Calculated properties

V3Mo5 (P4/mmm) by GGA-PBEsol => density of states N(E) averaged over approximately EF ± 0.4 eV 0.610 states/eV per atom
orthorhombic CaTiO3 (Pnma), (001) surface, 10.7 Å film by LDA => calculated bandgap 2.58 eV; vs experiment: CaTiO3 (Pnma): band gap 3.4 eV (n-type)
In6P2As3Sb (P2/m), neutral As monovacancy (site 1 of 2), 24-atom cell, from the pure elements by GGA-PBEsol => E_form 0.64 eV
Ge6SSe4Te (P3m1), neutral antisite S on the Se sublattice (site 4 of 4), 36-atom cell by HSE06 => mean radial displacement of the defect's first coordination shell (positive outward) -0.025 angstrom, maximum host-atom displacement Δr_max 0.081 angstrom
Cs2RbGaF6 (Fm-3m), (110) facet, 9.7 Å film by HSE06 => calculated bandgap 6.89 eV
PbTe3 (P4/nmm), Cl-on-Te substitution (next to 6 Te), 1 in 24 by vdW-DF => density of states N(E) averaged over approximately EF ± 0.4 eV 0.446 states/eV per atom
Zr2TiNbN4 (P-6m2) by PET-MAD-S 1.6 (machine-learned potential) => wavenumber of the lowest-lying optical phonon at the Brillouin zone centre (negative if imaginary) 117.4 cm-1
LaSnBi2 (P4/mmm) by r²SCAN => density of states N(E) averaged over approximately EF ± 0.4 eV 0.601 states/eV per atom